First-principles data

compound & system & functional & remark & result \\
\hline
bare tungsten(110) & reaction [C4H4S]* + Mo(CO)6 → [C4H4S]Mo(CO)5* + CO at a full inhibitor layer of thiophene (bound by thiophene → C4H4S*; 2.7 per nm²), 1.48 nm² slab cell, gas phase at 10 Pa & transition-state theory on rev-vdW-DF2//r2SCAN+rVV10 & not checked against measurements; from a constrained structure, not a true saddle; the top may be a constrained point on the way into the layer; with estimated vibrations & Arrhenius activation energy referenced to the adsorbed state at 250 °C 0.71 eV; log k (base 10, k in s⁻¹) for the surface reaction from the adsorbed state at 250 °C 3.5; log10 of the reactive uptake coefficient at 250 °C -9.3 \\
nonpolar orthorhombic Pbcn polymorph of HfO$_2$ at an Ba cation fraction of 3.12% and a compensating O-vacancy site fraction of 1.56% & in-plane cell vectors of the polar phase's (001) plane scaled by -2% biaxial strain, own orientation of lowest energy, one special quasi-random Hf$_{31}$BaO$_{63}$ cell & HSE06 on r2SCAN+rVV10 geometries & not checked against measurements & film energy relative to the polar orthorhombic phase (Pca2_1) film -32.2 meV per formula unit \\
free-standing α-Ga$_2$O$_3$(01-12) thin film (corundum, R-3c, 4 cation layers) & pristine surface, indexed using lattice parameters 5.0, 5.0 and 13.4 Å & r2SCAN+rVV10 & not checked against measurements & surface stress component parallel to the 4.99 Å lattice vector (positive = tensile) -0.56 N/m; surface stress τ transverse to the 4.99 Å unit-cell edge (τ > 0 tensile) 1.25 N/m; shear surface stress along the 4.99 Å cell edge (absolute value) 0.00 N/m \\
perovskite-phase CaTiO$_3$ with 1 magnesium and 2 tantalum co-substituted for titanium in every 8 formula units & most stable configuration found, fully relaxed, P1 symmetry, pseudocubic a ≤ b ≤ c & r2SCAN+rVV10 & not checked against measurements & a 3.830 Å; b 3.842 Å; lattice parameter c 3.856 Å; formula unit volume V$_{fu}$ 56.75 Å^3; average cation–anion–cation bond angle between linked octahedra 152.4 degrees; maximum lattice angle deviation from 90° 1.3 degrees \\
heavily doped InAs (F-43m) with 3.7% substitution of As by Te ([Te] = 6.6×10²⁰ cm⁻³) & ordered doping with neutral centers, lattice parameters constrained to undoped r2SCAN+rVV10 values, excluding spin-orbit coupling & LAK on r2SCAN geometries & not checked against measurements & rigid-band E$_F$ − E$_{CBM}$ of the pure host at equal electron concentration 1.214 eV; Fermi-level DOS of the undoped crystal in the rigid-band approximation (RBA) at the same electron density n 3.6e+21 per eV per cm³ \\
free-standing TiO$_2$ in the rutile structure (P42/mnm, (110) slab, thickness = 6 cation layers) & pristine surface & r2SCAN+rVV10 & not checked against measurements; these methods wrongly put other TiO2 phases below rutile & energy difference ΔE relative to the bulk tetragonal rutile (P42/mnm) phase 173.2 meV per cation \\
methylated a-SiO$_2$ representing SiOCH, with surface densities of 2.8 nm⁻² for Si-CH$_3$ and 1.4 nm⁻² for OH & bis(diethylamino)silane adsorbed on a full inhibitor layer of (dimethylamino)trimethylsilane (bound by SiMe3(NMe2) + H* → SiC3H9* + C2H7N; 0.7 per nm²), 1.45 nm² slab cell, gas phase at 10 Pa & transition-state theory on ωB97M-V//r2SCAN+rVV10 & not checked against measurements; one patch of a glass that a learned potential made; the slab may have a lower form; with estimated vibrations & log10(θ) at adsorption-desorption equilibrium for the intact molecule, 250 °C, reactions ignored -7.4 \\
the gas-phase dissociative ionization e⁻ + TeI3 → TeI2 + I⁺ + 2 e⁻ & - & PBE0-D3(BJ)//ωB97X-D3(BJ) & not checked against measurements & E$_{th}$ (thermochemical, 0 K) 11.17 eV \\